First-principles data

monoclinic MgAg₂GeS₄ (space group Pc, no. 7)
functional: r2SCAN meta-GGA
density: 4.08 g/cm³
cohesive energy: 3.55 eV/atom